First-principles data

Formula	Symmetry	Case	Functional	Result
ZrO2	Pca21	As on O's site, on the 4a site with 3 Zr + 1 O neighbours at a mean 2.23 Å	HSE06	distance from the As atom to its nearest neighbour, O (charge +5) 1.79 Å; displacement of the As atom from the lattice site (charge +5) 1.60 Å; distance from the As atom to its nearest neighbour, O (charge +3) 1.84 Å; displacement of the As atom from the lattice site (charge +3) 1.23 Å; distance from the As atom to its nearest neighbour, O (charge +1) 1.90 Å; displacement of the As atom from the lattice site (charge +1) 0.74 Å
ferroelectric LiTaO3	R3c, no. 161	As interstitial (As(i))	r²SCAN	distance from the As atom to its nearest neighbour, O (charge +5) 1.84 Å; distance from the As atom to its nearest neighbour, O (charge -1) 2.00 Å; distance from the As atom to its nearest neighbour, Li (charge -3) 2.28 Å
Pb2ZrTiO6	R3m, no. 160	As substituting for O (As(O)), Wyckoff 9b, neighbors Zr ×1, Ti ×1, Pb ×1, avg. distance 2.19 Å	HSE06	distance from the As atom to its nearest neighbour, O (charge +5) 1.76 Å; displacement of the As atom from the lattice site (charge +5) 1.90 Å; distance from the As atom to its nearest neighbour, O (charge +3) 1.81 Å; displacement of the As atom from the lattice site (charge +3) 0.95 Å; distance from the As atom to its nearest neighbour, Ti (charge -1) 2.37 Å; displacement of the As atom from the lattice site (charge -1) 0.25 Å
HfZrO4	Cmmm	As on O's site, on the 4g site with 1 Hf + 2 Zr neighbours at a mean 2.10 Å	DD-RSH-CAM	distance from the As atom to its nearest neighbour, O (charge +5) 1.71 Å; displacement of the As atom from the lattice site (charge +5) 1.67 Å; distance from the As atom to its nearest neighbour, O (charge +3) 1.79 Å; displacement of the As atom from the lattice site (charge +3) 1.59 Å; distance from the As atom to its nearest neighbour, Hf (charge -1) 2.48 Å; displacement of the As atom from the lattice site (charge -1) 0.80 Å
monoclinic Ga2O3	-	As interstitial (As(i))	DD-RSH-CAM	distance from the As atom to its nearest neighbour, O (charge +5) 1.80 Å; distance from the As atom to its nearest neighbour, O (charge +3) 1.69 Å; distance from the As atom to its nearest neighbour, O (charge +1) 1.96 Å; distance from the As atom to its nearest neighbour, O (charge -1) 1.69 Å